{"formula": "Mn5As4", "sg": "Cmc2_1, No. 36", "xc": "DFT (r2SCAN)", "remark": "another defect is cheaper", "energy cost of the most favourable interchange of two atoms of different species [eV]": 3.09}
{"formula": "MnFe3Al4", "sg": "P4/mmm, No. 123", "case": "elements: metals", "xc": "DFT (r2SCAN)", "energy cost of the most favourable interchange of two atoms of different species [eV]": 0.09}
{"formula": "half-Heusler ScPdSb", "sg": "F-43m, No. 216", "case": "elements: metals", "xc": "DFT (r2SCAN)", "remark": "another defect is cheaper", "energy cost of the most favourable interchange of two atoms of different species [eV]": 5.82}
{"formula": "CaGa2P2", "sg": "P6_3/mmc, No. 194", "xc": "DFT (r2SCAN)", "energy cost of the most favourable interchange of two atoms of different species [eV]": 3.23}